DFT results

compound  space group  system  method  remark  result
Ga2Fe3Cr3C2  P-4m2, no. 115  -  RPBE  -  near-Fermi-level density of states (DOS, window half-width ≈ 0.2 eV) 0.769 states/eV per atom; spin polarization near the Fermi level -32.15 %; largest atomic spin magnetic moment 1.650 Bohr magnetons
Ca2ZrTiO6  Amm2  on the lattice of Pb2ZrTiO6  PBE  without LO-TO splitting  ω_max(Γ) 790 cm⁻¹